amorphous Al2O3 with one added Rb atom, Fermi level at mid-gap by DFT (r2SCAN) (remark: not checked against measurements; a learned potential made the glass) -> most stable charge state 1 e
hcp Ru (10-12)[1-210] symmetric tilt grain boundary containing Nb, substituting on the most open Ru site, one solute atom per 0.69 nm² by DFT (r2SCAN) (remark: this method missed its lab check) -> solute binding energy relative to a substitutional site in bulk Ru, negative if bound -0.59 eV
otherwise hydrogen-terminated Si(001) 2x1 surface with rebonded SB-type steps, reaction SiHCl3(g) → SiHCl2* + Cl* (dissociative adsorption) at two neighbouring rebonded atoms at a step's foot (bare Si and bare Si), 4.73 nm² cell by r2SCAN+rVV10 -> d_Si-Si (new bond, final state) 2.34 Å, d(Cl-Si) of the new bond, product 2.08 Å
gas-phase reaction AsH2(SiMe3) → AsH + SiHMe3 by PBE0-D3(BJ) (remark: not checked against measurements) -> reaction enthalpy at 298 K 193.5 kJ mol⁻¹, ΔS_rxn at 298 K and 1 bar 135 J/(mol K)
wurtzite AlN with 16.7% In on the cation sublattice, the In atoms filling neighboring basal planes in turn, stress-free, Al40In8N48 cell, lowest unconstrained path found for polarization reversal in 48 formula units by DFT (LDA) (remark: not checked against measurements) -> activation barrier for ferroelectric switching 99.7 meV per formula unit
reaction Si(OH)3-OHf(OH)3 + HF (aqueous Si–O cleavage, Hf silicate cluster model), 3 further explicit waters, etchant at 1 mol/L, associative path by LC-ωPBE-D3(BJ)/SMD//B3LYP-D4 (remark: this method missed its lab check; includes the metal's uptake of water; the metal may hold too few waters; forms with a further bridge, which can be much lower, were left out) -> ΔG of the product complex vs. separated reactants (25 °C) -29.6 kJ mol⁻¹
the reaction CH3N* → CH3* + N* on Si-terminated hexagonal MoSi2(10-11) by optB88-vdW//rev-vdW-DF2 (remark: not checked against measurements) -> surface reaction energy ΔE, each adsorbate in its own cell 0.13 eV
BaAs3 (No. 12), r2SCAN structure, axes c < b < a by DFT (PBEsol) (remark: without dispersion, so weakly bound layers or chains may lie too far apart; it has a gap, or nearly one, in some functional, so may be no metal) -> ⟨vF⟩ 4.71 ×10⁵ m/s